DFT results

GGA-PBEsol predicts that ordered PdIn₀.₅Al₁.₅ [Fmm2] has an average volume per atom of 16.9 Å³ per atom.
GGA-PBE predicts that InGaAlAs₃ [Cm] has a m_e* of 0.03 m0.
PET-MAD-S 1.6 (machine-learned potential) predicts that MgHfZr₂ [Pmm2] (pressurized to 4 GPa) has an average volume per atom of 21.3 Å³ per atom.
GGA-PBEsol predicts that Zr₄NbO₁₀ [Immm] has a heat of formation of -3.25 eV per atom.
PBE+D3(BJ) predicts that ordered GaTe₀.₅Se₀.₅ [P3m1] (+1.6% strain applied along the [112̄0] axis) has an elastic strain energy of 1.386 meV/atom and a uniaxial stress σ (positive in tension) of 1.079 GPa.
r2SCAN+D3(BJ) predicts that TiSn₃Se₈ [C2/m] ((100) in-plane biaxial strain of +2%) has a D(E) averaged from about 0.4 eV below to about 0.4 eV above E_F of 0.180 states/eV per atom, an elastic strain energy of 7.319 meV/atom and a ⟨σ_∥⟩ (tension positive) of 2.253 GPa.
r2SCAN+D3(BJ) predicts that GaB4N3As2 [Cm] has a density ρ of 3.745 g cm⁻³, an average nearest-neighbor distance of 1.594 angstrom, a unit-cell parameter a of 7.962 angstrom, a b-axis lattice constant of 7.026 angstrom, a length of lattice vector c of 5.081 angstrom and a lattice parameter β (conventional cell) of 108.0 degrees.
GGA-PBEsol gives MnFe₂ [C2/m] (+2.4% strain applied along the [001] axis) a D(E) averaged from about 0.4 eV below to about 0.4 eV above E_F of 1.128 states/eV per atom, a maximum local spin moment of 1.499 μ_B, an elastic strain energy of 5.997 meV/atom and a uniaxial stress σ (positive in tension) of 7.529 GPa.
SevenNet-l3i5 (machine-learned potential) predicts that PbSrTi₂O₆ [P4mm] (remark: without LO-TO splitting) has a highest phonon wavenumber at q = 0 (without LO–TO splitting) of 769 1/cm.
PBEsol+D3(BJ) predicts that MgZnSe2 [P63mc] has a calculated E_g of 1.83 eV.
GGA-PBE gives Sc₂YN₃ [Immm] an average volume per atom of 12.6 Å³ per atom.
r²SCAN gives TlInSSe [R3m] a calculated E_g of 0.61 eV.
GGA-PBE gives a sheet of SnBi2Te4 a calculated E_g of 0.76 eV.
SCAN predicts that Nb₃WC₂ [Cm] (+0.5% strain applied along the [001] axis) has a D(E) averaged from about 0.2 eV below to about 0.2 eV above E_F of 0.394 states/eV per atom.
GGA-PBEsol gives MnPtGa [P6₃/mmc] (uniaxial [11̄00] strain of +1%, laterally clamped) a D(E) averaged from about 0.2 eV below to about 0.2 eV above E_F of 0.582 states/eV per atom, a spin polarization near the Fermi level of -30.06 %, a maximum local spin moment of 3.293 μ_B, an elastic strain energy of 1.173 meV/atom and a uniaxial stress σ (positive in tension) of 2.599 GPa.
GGA-PBE predicts that Ge3C [P-3m1] has a D(E) averaged from about 0.2 eV below to about 0.2 eV above E_F of 0.119 states/eV per atom.